First-principles data

Task: estimate the DFT-r2SCAN result for a defect pair of a F-for-C substitution and a Si vacancy in 4H-CSi (4H polytype, charge -1, Cs symmetry, atom: the defect's F, with 3 Si as neighbours).
Answer: on-site force constant (stiffest axis, with all other atoms held) 6.39 eV/Å², on-site force constant (middle axis, with all other atoms held) 3.85 eV/Å² and on-site force constant (softest axis, with all other atoms held) 3.78 eV/Å²

Q: What does DFT-r2SCAN give for C on O's site next to Ge on Si's site in alpha-quartz SiO2 (P3221) (charge -2, C1 symmetry, atom: the defect's C, with 2 Si and 1 Ge as neighbours)?
A: The on-site force constant (stiffest axis, with all other atoms held) is 45.0 eV/Å², the on-site force constant (middle axis, with all other atoms held) is 38.1 eV/Å² and the on-site force constant (softest axis, with all other atoms held) is 6.05 eV/Å².